the SiH3Cl* → SiH3* + Cl* step on a RhSi(011) surface (MnP type, b < a < c) terminated by Si and precovered with 12.6 Si atoms per nm² (simulation cell of 1.58 nm² in the surface plane) was studied in rev-vdW-DF2 (remark: not checked against measurements; the surface itself rearranges; the search may have missed a lower arrangement of the layer), where its ΔE_r (each adsorbed species calculated separately) equals -0.81 eV. Within r2SCAN ΔSCF on r2SCAN+rVV10 geometries, a surface Ti atom (bonded to 5 N, and to I of the adsorbate; 0.1 Å below the adsorbate-free surface's top heavy atom) beside intact adsorbed HI on pristine TiN (100) facet (θ = 0.86 nm⁻²) (remark: its lab check passed, but had no case like this; at best metastable, as a reacted form is lower) is found to have a Ti 2p3/2 binding energy shift relative to the substrate peak of 0.06 eV, an initial-state component of the Ti 2p3/2 binding energy shift with respect to the substrate line of 0.13 eV and a final-state component of the Ti 2p3/2 CLS (referenced to the substrate line) of -0.07 eV. Within TASK, substitutional lanthanum on the silicon site in the vicinity of the polar-face 4H-SiC/SiO2 interface (in 4H-SiC at a depth of 0.9 Å from its C-face (000-1) interface with SiO2 (no. 2), 4 C in the site's first shell) (remark: one site in one model; includes a wider rearrangement of the stack) is found to have an effective correlation energy U_eff at charge state 0 of 0.97 eV. a shorted capacitor of polar (Pca21) HfO2 (001) between NiO2-ended LaNiO3(001) electrodes (8 cation planes thick, cubic perovskite LaNiO3 strained to fit the film, abrupt single-domain model, polarization counted from cubic fluorite) was studied in LDA on r2SCAN+rVV10 geometries (remark: not checked against measurements; the electrode is strained by up to 6.6%; an electrode reconstructed; sensitive to spin; a band edge is near the Fermi level in r2SCAN+rVV10, so carriers may spill into the film), where its E_⊥ in the film (normal to the film plane, negative if opposing P) equals 0.0 MV/cm. A substitutional nickel dopant in carbon (C) (space group Fd-3m, #227) (charge -1, spin 3/2, about Td symmetry, nucleus: C with 4 C at 1.52 to 1.55 Å, 3.92 Å from the atom with the most spin, mean of 12 alike) was studied in HSE06, where its A_iso(¹³C) equals 7.99 MHz, its b(¹³C) (where A∥ = a + 2b) equals 1.03 MHz, its local spin population from Voronoi analysis equals 0.021 electrons, its integrated s spin density inside the atomic PAW sphere equals 0.003 electrons and its p-orbital spin population in the atom's PAW sphere equals 0.013 electrons. An O atom (neighbours Ga at 1.81 Å (which has 4 O), Zn at 1.89 Å (4 O), Ga at 1.90 Å (3 O); 2.96 Å from the defect) at an O vacancy (charge 0; the missing O was bonded to 1 Ga and 2 Zn; nearest metals Ga at 1.5 Å, Zn at 1.8 Å, Zn at 2.1 Å, Ga at 2.8 Å and Ga at 3.3 Å) in a-Ga-Zn-O (cation ratio Ga:Zn = 1:1) was studied in r2SCAN ΔSCF (remark: not checked against measurements; a learned potential made the glass), where its ΔE_B(O 1s) with respect to the pristine-film O average equals -0.03 eV. Ge on Si's site next to Si on N's site in β-Si3N4 (space group P63/m) (charge +2, spin 1/2, on the N site with 3 Si at a mean 1.74 Å, about Cs symmetry, nucleus: N with 3 Si at 1.72 to 1.74 Å, 3.99 Å from the atom with the most spin, mean of 2 alike) was studied in r2SCAN on HSE06 geometries (remark: in a test radical the isotropic part was over 25% off the all-electron value), where its isotropic part of the nitrogen-14 hyperfine tensor equals 2.00 MHz and its ¹⁴N anisotropic hyperfine constant b (A∥ = a + 2b) equals 0.61 MHz. In on Si's site near the interface of amorphous SiO2 on amorphous InGaZnO4 (0.3 Å into the amorphous SiO2 from interface 2, at a site bonded to 4 O) was studied in HSE06 (remark: one site in one model; this method missed its lab check), where its charge transition level above the a-InGaZnO4 VBM for 0 → -1, at the fixed geometry of the initial charge state equals 2.31 eV, its E_relax after vertical transition (0 → -1) equals 1.48 eV, its charge transition level above the a-InGaZnO4 VBM for -1 → 0, at the fixed geometry of the initial charge state equals 0.05 eV, its E_relax after vertical transition (-1 → 0) equals 0.79 eV and its ΔQ (0/-1) equals 4.7 amu^½ Å. the reaction CH3OH* → CH3* + OH* on Mo(110) precovered with 7.1 CO per nm² (1.12 nm² cell) was studied in RPBE//rev-vdW-DF2 (remark: a lower path, on which other bonds change too, may exist; any barrier to entering the layer is left out), where its transition-state level on the energy profile, with the gas-phase reactant as zero equals 1.08 eV. Within ωB97M-V/SMD//B3LYP-D4, the aqueous cleavage of the Si-Si bond of SiF3-Si(SiH3)(GeH3)2 (a cluster model of SiGe) by F⁻ (3 further explicit waters, etchant at 1 mol/L, associative path) (remark: this method missed its lab check) is found to have a ΔE_el (separated reactants → INT1 adduct) of -98.1 kJ mol⁻¹, a TS2 electronic energy referenced to the free reactants (Si-O bond-forming step) of -78.8 kJ mol⁻¹, an electronic energy of the addition intermediate Int2 relative to the separated-reactant asymptote of -99.8 kJ mol⁻¹, an electronic energy of the third transition state relative to the separated reactants (Si-Si breaks and H transfer) of -54.1 kJ/mol, an electronic energy of INT3 with respect to the isolated reactants, scissile bond broken and a new group attached to the central atom of -73.0 kJ mol⁻¹ and a ΔE_elec of hydrogen-transfer TS4 relative to infinitely separated reactants of -68.5 kJ mol⁻¹. Gd-doped polar orthorhombic HfO2 (Pca2₁) with Gd on 6.25% of cation sites and charge-compensating vacancies on 1.56% of O sites (-3% biaxially strained (111) film, disorder represented by a single Hf30Gd2O63 SQS, concerted polarization flip along the tetragonal pathway) was studied in r2SCAN+rVV10 (remark: this method missed its lab check; real films switch at far lower fields), where its intrinsic coercive field from the maximum slope of the switching path, forward equals 6.2 MV/cm and its ideal coercive field from the steepest point of the switching energy profile, backward equals 7.1 MV/cm. C diffusion along the symmetric tilt grain boundary of hcp Ru with boundary plane (10-13) and tilt axis [1-210] was studied in PBEsol (remark: the same calculation in r2SCAN missed its lab check), where its activation energy for migration of interstitial C along [1-210] equals 1.82 eV and its activation energy for migration of interstitial C along [30-3-2] equals 2.79 eV. An ordered monolayer of the phosphonic acid C8H19O3P (R-PO(OH)2 → RPO3* + H2, R = octyl) on bare Ni(111) surface (molecules packed at 3.21 per nm², 1 to a cell) was studied in rev-vdW-DF2, where its number of gauche defects in the tails equals 0 per cell, its avg. no. of bonds to substrate equals 4 per molecule and its mean molecule–substrate oxygen–nickel bond distance equals 1.98 Å. Within CCSD(T)//ωB97X-D3(BJ), the gas-phase silylation Ti(CH3)Cl3 + SiH2Cl2 → Ti(SiHCl2)Cl3 + CH4 (remark: not checked against measurements) is found to have a Δ_rH(298 K) of 1.2 kJ mol⁻¹. Tin at the selenium position in cristobalite-like germanium diselenide (space group I-42d, #122) was studied in DD-RSH-CAM (remark: a charge may not be stable), where its E(4+/2+) - E_VBM equals 0.13 eV and its E_CBM - E(4+/2+) equals 2.72 eV. Within RPBE//rev-vdW-DF2, surface reaction SiH3N(CH3)2* → N(CH3)2* + SiH3* over Si-terminated tetragonal MoSi2(112) pre-covered by 2.4 adsorbed (CH3)3CN per square nanometre (simulation cell of 1.65 nm² in the surface plane) (remark: DFT didn't follow the whole path) is found to have a transition-state level on the energy profile, with the gas-phase reactant as zero of 2.47 eV.